| crystal | symmetry | case | theory | remark | conduction-band effective mass [m₀] |
|---|---|---|---|---|---|
| Na5PO4Te | P4/nmm | - | r2SCAN+D4 | - | 0.37 |
| ordered Sb2S1.5Se1.5 | - | nanosheet, under an in-plane biaxial strain of +2% | PBEsol | - | 0.14 |
| MgIn2SiN4 | I-42m | - | MS0 | - | 0.20 |
| ordered In0.2Al0.8Sb0.8As0.2 | I-4 | - | r2SCAN | - | 0.30 |
| In2Al5P7 | R3m | constrained to the Ga2Al5P7 lattice | r2SCAN | - | 0.34 |
| ScBN2 | P3m1 | - | PBEsol | doubtful | 0.94 |
| Tl4MnSnF12 | R-3m | - | PBEsol | doubtful | 7.89 |
| Xe (xenon) | P6_3/mmc | pressure: 1.5 GPa | rVV10 | - | 0.31 |
| C38H52N2O2 | P-1 | - | r2SCAN+D4 | - | 2.05 |
| scheelite-type zirconium orthogermanate | - | shear strain of +4.5% between the [100] and [001] directions | mBJ | doubtful | 1.56 |
| ordered Na0.8Cs0.2H | R-3m | - | r2SCAN | - | 0.55 |
| H4Hg2N2BrCl | Pmm2 | (001) in-plane biaxial strain of +2.4%, no out-of-plane cell relaxation | HSE06 | - | 0.48 |
| LaAuO2 | Pnnm | - | HLE17 | doubtful | 8.53 |
| ordered Sc0.2Al0.4Ga0.4N | Imm2 | - | PBEsol | - | 0.29 |
| Ga2Al2NP3 | P3m1 | - | r2SCAN | - | 0.19 |
| LuSc2InN4 | P2/m | - | WC | - | 0.24 |
| C10H6Cl2N2S2 | P-1 | - | PBEsol+D3(BJ) | - | 1.10 |
| KFeF6 | R-3 | - | PBEsol+SOC | doubtful | 5.49 |
| PbB2Te4 | I422 | - | r2SCAN | doubtful | 0.39 |
| C10H4Br4N2 | Cc | pressure: 4 GPa | r2SCAN+D3(BJ) | - | 2.23 |
| ordered ZnS0.25Te0.75 | P-43m | - | LDA | doubtful | 0.24 |
| C6H8N2O3 | C2/c | pressure: 3 GPa | rVV10 | doubtful | 3.26 |
| CdI2-type nickel(IV) oxide | - | uniaxially strained by -1.6% along [1-100] | optB88-vdW | doubtful: it relaxed to a cell whose proportions differ from the given one's by over 8% | 0.77 |
| Hg3HfSe2Br6 | P2_1/c | - | AM05 | - | 0.47 |